[DFT-LDA] PdCo [R-3m] (remark: doubtful: it includes the strain energy of another functional's geometry): enthalpy of formation = 0.20 eV per atom
[GGA-PBEsol] WGeSi [I4mm], neutral germanium monovacancy, cell size N_atoms = 27: average outward displacement of the defect's nearest neighbors = -0.036 Å, maximum atomic displacement in the host lattice = 0.220 Å
[GGA-PBEsol] GaCaN [P4/nmm], (100) facet, film 7.1 angstroms in thickness: work function = 3.00 eV
[HSE] Cu2O [Pn-3m]: calculated minimum direct energy gap = 2.128 eV [experiment: band gap 2.17 eV (yellow exciton series)]